First-principles data

Formula	Space group	Theory	Formation energy from the elements [eV per atom]
Mo10 Ta1 Ti1	#139	PW91	-0.10